Simulation summary

[optB88-vdW] TiTaC(11-20) slab (P3m1), 9.2 Å film (remark: doubtful: it includes the strain energy of another functional's geometry): surface energy = 3.17 J/m²
[DFT (PBEsol)] HfTa₂C₃(001) slab (I4/mmm), 13.5 Å film: mean distance to the nearest neighbour = 2.186 Å, distance between the film's outermost nuclei = 11.33 Å, shortest distance between two atoms = 2.088 Å
[hybrid DFT (HSE06)] ordered WS₁.₅Te₀.₅ (P3m1), neutral W vacancy (next to 6 S), 24-atom cell (remark: doubtful: the step to a band edge, which was taken from another method's bands, may not hold here): calculated gap between filled and empty levels = 0.000 eV
[PET-OMAD-S (machine-learned potential)] GeSi2N4 (P21/m), (010) surface, 4.4 Å film: surface energy = 2.66 J/m²
[DFT (PBE)] MgPt2In3 (R3m), neutral Mg vacancy, 24-atom cell: mean outward shift of the defect site's first shell of neighbours = 0.079 Å, largest shift of a host atom = 0.094 Å
[MACE-MPA-0 (machine-learned potential)] Cd₂AsCl (P3m1) (remark: doubtful: it relaxed to a cell whose proportions differ from the given one's by over 8%): formation energy = -0.41 eV per atom
[DFT (PBEsol)] TiO₂ (titanium(IV) oxide), (001) slab, about 9 Å thick, with Se for the outermost O: mean distance to the nearest neighbour = 1.916 Å, height between the outermost atoms = 9.628 Å, distance from a replaced site to the nearest atom of the rest of the film = 2.399 Å
[PBE0@PBE] Sb₂Se₂Te (R-3m), free-standing 2D crystal, 1 layer: ionization energy = 6.00 eV
[optB88-vdW] β-lithium aluminide, neutral Li self-interstitial, 32-atom cell: density of states within about 0.4 eV of the Fermi level = 0.208 states/eV per atom
[HSE06@PBE] InGa₂N₃(100) slab (Cmc2₁), 15.0 Å film: calculated smallest direct gap = 2.091 eV
[DFT (PBEsol)] ordered Ge₀.₅Sn₀.₅O₂ (Cmmm): lattice constant a = 6.451 Å, lattice constant b = 6.562 Å, lattice constant c = 3.060 Å
[DFT (PBEsol)] Mg4Se3Te (Cm), (010) surface, 4.3 Å film: surface energy = 0.39 J/m²